r2SCAN gives YGaSn (P6/mmm) (on the lattice of PuGaSn) a density of states within about 0.2 eV of the Fermi level of 0.442 states/eV per atom.
r²SCAN+D3(BJ)-ATM gives Hf3AuN (Pm-3m) (+1% biaxial strain in the (110) plane) a density of states within about 0.2 eV of the Fermi level of 0.501 states/eV per atom, an energy relative to the unstrained cell of 3.205 meV/atom and a mean in-plane stress, positive in tension of 3.071 GPa.
BEEF-vdW gives tetragonal Ti-W compound Ti5W4 (I4/mmm) a density of states within about 0.2 eV of the Fermi level of 1.463 states/eV per atom.
BLYP gives tetragonal Pt-Cu compound Pt3Cu5 (P4mm) (in the unit cell of Ni3Cu5) a density of states within about 0.2 eV of the Fermi level of 0.432 states/eV per atom.
r2SCAN gives tetragonal Ta-Rh compound Ta4Rh (I4/m) (+3% biaxial (001) strain at constant perpendicular cell length) a density of states within about 0.2 eV of the Fermi level of 0.769 states/eV per atom and a mean in-plane stress, positive in tension of 12.96 GPa.
r2SCAN predicts that Mo2Al2C (P63/mmc) has a density of states within about 0.2 eV of the Fermi level of 0.367 states/eV per atom.
r²SCAN+rVV10 gives monoclinic Pd-Hg-Cu compound PdHgCu3 (C2/c) a density of states within about 0.2 eV of the Fermi level of 0.284 states/eV per atom.
r²SCAN+rVV10 gives rhombohedral GeSb2S4 (R-3m) a density of states within about 0.2 eV of the Fermi level of 0.348 states/eV per atom and an energy relative to the I-4m2 structure of 90.08 meV/atom.
PBEsol predicts that trigonal Sn-Au-In-Bi compound SnAu2InBi (P3m1) has a density of states within about 0.2 eV of the Fermi level of 0.392 states/eV per atom.
PBEsol predicts that monoclinic Fe-Co-Ni compound Fe3Co2Ni (C2/m) (external pressure of 9 GPa) has a density of states within about 0.2 eV of the Fermi level of 1.388 states/eV per atom, a spin polarisation near the Fermi level of 14.89 % and a largest spin moment on one atom of 2.247 μB.
PBEsol gives trigonal Ru-Ni-Ag compound RuNi6Ag3 (P3m1) a density of states within about 0.2 eV of the Fermi level of 1.311 states/eV per atom, a spin polarisation near the Fermi level of -50.41 % and a largest spin moment on one atom of 0.666 μB.
LDA (VWN) gives tetragonal copper oxide CuO2 (P4_2/mnm) a density of states within about 0.2 eV of the Fermi level of 0.933 states/eV per atom.
r2SCAN gives hexagonal Y3PdNiCuSi3 (P-6) a density of states within about 0.2 eV of the Fermi level of 0.283 states/eV per atom.
WC predicts that tetragonal Cd-Ag-Zn compound CdAg5Zn2 (I4/mmm) (remark: doubtful) has a density of states within about 0.2 eV of the Fermi level of 0.294 states/eV per atom.
PBEsol gives cubic Ce-Au-In compound CeAu2In (Fm-3m) (remark: doubtful) a density of states within about 0.2 eV of the Fermi level of 1.764 states/eV per atom and a mean Fermi velocity of 2.051 10⁵ m/s.
AM05 gives tetragonal Hf-Mo compound HfMo8 (I4/mmm) a density of states within about 0.2 eV of the Fermi level of 0.520 states/eV per atom.